Simulation summary

Zn2O(CN2) in P-4m2, #115 / r2SCAN / magnetic moment: 0.00 μ_B/atom
NaMg6Hf11Cd3ZnB30 in P31m, #157 / r2SCAN / magnetic moment: 0.00 μ_B/atom
Ce7Y2Pt2Pa2O24 in Immm, #71 / r2SCAN / magnetic moment: 0.00 μ_B/atom
BaHf6N8 in P-31m, #162 / r2SCAN / magnetic moment: 0.00 μ_B/atom
Ca4Hf3O10 in Pbca, #61 / HSE06 / magnetic moment: 0.00 μ_B/atom
Na4W11Si18 in I4/mmm, #139 / r2SCAN+rVV10 (remark: the magnetic order is undecided) / magnetic moment: 0.03 μ_B/atom
Mn3Ga7 in C2/m, #12 / r2SCAN / magnetic moment: 0.31 μ_B/atom
KCu2NbSe4 in Ama2, #40 / r2SCAN+rVV10 / magnetic moment: 0.00 μ_B/atom